Simulation summary

Hf<sub>2</sub>(CN<sub>2</sub>)N<sub>2</sub> (space group P-3m1, #164), gap: HSE06, wavelength: 589, thickness: 500 by r2SCAN with independent particles and HSE06's gap, at 589 nm -> refractive index at 589 nm, if that lies below the direct gap 2.47, birefringence at 589 nm, if that lies below the direct gap 0.386
Ca<sub>8</sub>HgZnFe<sub>6</sub>Si<sub>16</sub>O<sub>48</sub> (space group C2, #5), gap: HSE06, wavelength: 589, thickness: 500 by r2SCAN+U with independent particles and HSE06's gap, at 589 nm -> refractive index at 589 nm, if that lies below the direct gap 1.77, birefringence at 589 nm, if that lies below the direct gap 0.030
Sr<sub>6</sub>N<sub>3</sub>Cl<sub>2</sub>F (space group P-3m1, #164), gap: HSE06, wavelength: 589, thickness: 500 by r2SCAN with independent particles and HSE06's gap, at 589 nm -> refractive index at 589 nm, if that lies below the direct gap 2.16, birefringence at 589 nm, if that lies below the direct gap 0.003
ZrSnO<sub>4</sub> (space group Cmmm, #65), gap: HSE06, wavelength: 589, thickness: 500 by r2SCAN with independent particles and HSE06's gap, at 589 nm -> refractive index at 589 nm, if that lies below the direct gap 2.03, birefringence at 589 nm, if that lies below the direct gap 0.120
Li<sub>2</sub>CaO<sub>2</sub> (space group P-3m1, #164), gap: HSE06, wavelength: 589, thickness: 500 by r2SCAN with independent particles and HSE06's gap, at 589 nm -> refractive index at 589 nm, if that lies below the direct gap 1.76, birefringence at 589 nm, if that lies below the direct gap 0.004
InO(OH) (space group Pmn2<sub>1</sub>, #31), gap: HSE06, wavelength: 589, thickness: 500 by r2SCAN with independent particles and HSE06's gap, at 589 nm -> refractive index at 589 nm, if that lies below the direct gap 1.92, birefringence at 589 nm, if that lies below the direct gap 0.017
HfW<sub>2</sub>O<sub>8</sub> (space group C2/c, #15), gap: HSE06, wavelength: 589, thickness: 500 by r2SCAN with independent particles and HSE06's gap, at 589 nm -> refractive index at 589 nm, if that lies below the direct gap 2.12, birefringence at 589 nm, if that lies below the direct gap 0.142
MnB2O4 (space group P21/c), gap: HSE06, wavelength: 589, thickness: 500 by r2SCAN+U with independent particles and HSE06's gap, at 589 nm -> refractive index at 589 nm, if that lies below the direct gap 1.77, birefringence at 589 nm, if that lies below the direct gap 0.021